Computed values

BAl2PAs2 [P3m1] by PBEsol → stiffness matrix element C13 47.42 GPa, stiffness matrix element C33 204.1 GPa, stiffness matrix element C44 44.11 GPa, ν_H 0.257, H_V (empirical estimate) 7.757 GPa, polycrystalline longitudinal elastic wave velocity v_l 6.626 km/s